Calculated properties

Within r2SCAN, AlCaO6SiSm (space group R3) (remark: 4f moments left out) is found to have a net magnetic moment μ of 0.00 μB per atom.
Within r2SCAN, O13Si3SrY4 (space group P1) is found to have a net magnetic moment μ of 0.00 μB per atom.
Within r2SCAN+U, Na2NiO3 (space group Fddd) is found to have a net magnetic moment μ of 0.00 μB per atom.
As3CoMo2 (space group P63/mmc) was studied in r2SCAN (remark: the magnetic order is undecided), where its net magnetic moment μ equals 0.00 μB per atom.
Ag2SiTe3 (space group Imm2) was studied in HSE06, where its net magnetic moment μ equals 0.00 μB per atom.
Within PBEsol, OsSb2Se (space group P21/c) is found to have a net magnetic moment μ of 0.00 μB per atom.
ScB3C3 (space group R-3c) was studied in r2SCAN, where its net magnetic moment μ equals 0.00 μB per atom.
Cu5Gd3 (space group Cmcm) was studied in r2SCAN (remark: the magnetic order is undecided), where its net magnetic moment μ equals 0.00 μB per atom.
Within r2SCAN, ZnNb35O36 (space group Pmmm) is found to have a net magnetic moment μ of 0.00 μB per atom.
La2GeS (space group I41/amd) was studied in r2SCAN, where its net magnetic moment μ equals 0.00 μB per atom.
Within r2SCAN, InNi2O4 (space group Fd-3m) is found to have a net magnetic moment μ of 0.43 μB per atom.
NiGe(BO3)2 (space group R-3) was studied in r2SCAN+U (remark: the magnetic order is undecided), where its net magnetic moment μ equals 0.20 μB per atom.
Within PBEsol, Pd11Se10 (space group P4/mmm) is found to have a net magnetic moment μ of 0.00 μB per atom.
Within r2SCAN+rVV10, Cu2Dy3La3S14Si2 (space group P3) (remark: 4f moments left out) is found to have a net magnetic moment μ of 0.00 μB per atom.
Mg26AlSbSe26 (space group F-43m) was studied in HSEsol, where its net magnetic moment μ equals 0.00 μB per atom.
O4RbSc15 (space group P-6m2) was studied in r2SCAN (remark: the magnetic order is undecided), where its net magnetic moment μ equals 0.40 μB per atom.
As16Ge8NaTlZn6 (space group P1) was studied in r2SCAN, where its net magnetic moment μ equals 0.00 μB per atom.
Within r2SCAN, SrCuGe (space group Pnma) is found to have a net magnetic moment μ of 0.00 μB per atom.
Within r2SCANh, Ba6CuO24Sn8Sr (space group Pmm2) is found to have a net magnetic moment μ of 0.00 μB per atom.
As2Ca2CuPt (space group P-6m2) was studied in HSE06, where its net magnetic moment μ equals 0.00 μB per atom.
NaCrF6 (space group R-3) was studied in r2SCAN+U (remark: the magnetic order is undecided), where its net magnetic moment μ equals 0.12 μB per atom.
BeCu11InMg2Sn5Te20 (space group P1) was studied in r2SCAN+rVV10, where its net magnetic moment μ equals 0.00 μB per atom.
Within r2SCAN+rVV10, forsterite (Mg2O4Si) (space group Pnma) is found to have a net magnetic moment μ of 0.00 μB per atom.
Ga5Ir6Zn (space group Immm) was studied in r2SCAN, where its net magnetic moment μ equals 0.00 μB per atom.
Within r2SCAN+rVV10, Al4Ge3SiTe4 (space group R-3m) is found to have a net magnetic moment μ of 0.00 μB per atom.
Within r2SCAN+rVV10, Cs5O8Sc4 (space group Cmmm) is found to have a net magnetic moment μ of 0.00 μB per atom.
Within r2SCAN, ZrGeO4 (space group I41/a) is found to have a net magnetic moment μ of 0.00 μB per atom.
Within r2SCAN, Sb4Y5 (space group Cmce) is found to have a net magnetic moment μ of 0.28 μB per atom.
K2O3Ti (space group Cmcm) was studied in r2SCAN, where its net magnetic moment μ equals 0.00 μB per atom.
Within r2SCAN+rVV10, Ba2Bi3Nd2 (space group R-3m) (remark: 4f moments left out; the magnetic order is undecided) is found to have a net magnetic moment μ of 0.14 μB per atom.
Ga4Ge3N10Zn3 (space group P1) was studied in HSE06, where its net magnetic moment μ equals 0.00 μB per atom.
Within r2SCAN+U, CrO4U (space group Pbcn) is found to have a net magnetic moment μ of 0.67 μB per atom.